* tetragonal manganese disilicide (P4/mmm): PBEsol+DMFT largest lasting moment of a d shell in the paramagnet 0.226 μB, largest instantaneous moment of a d shell 1.804 μB, mass enhancement of the quasiparticles 1.243
* hexagonal Y3MnAl3SiGe (P-6), AFM, alternating (10-11) planes: DFT (r2SCAN) net moment 0.00 μB/atom
* CrTa4NbB6 (P2/m): r2SCAN+rVV10 density of states within about 0.4 eV of the Fermi level 0.275 states/eV per atom
* tetragonal mercury(I) iodide (I4/mmm): HLE17 hole mass (harmonic mean over directions) 0.941 m_e
* trigonal Ni3Zn2Sn (P-3m1): DFT (r2SCAN) density of states within about 0.2 eV of the Fermi level 0.482 states/eV per atom
* rhombohedral BaAu4Sb2 (R-3m): BEEF-vdW density of states within about 0.2 eV of the Fermi level 0.242 states/eV per atom
* monoclinic TCNE (P21/c), +1.6% isotropic strain within the (010) plane: DD-RSH-CAM computed smallest direct gap 4.615 eV
* orthorhombic Ti2Co3NiAl10 (Amm2), uniaxial [010] strain of +1.6%: hybrid DFT (HSE06) density of states within about 0.4 eV of the Fermi level 0.294 states/eV per atom, energy relative to the unstrained cell 2.864 meV/atom, uniaxial stress, positive in tension 4.079 GPa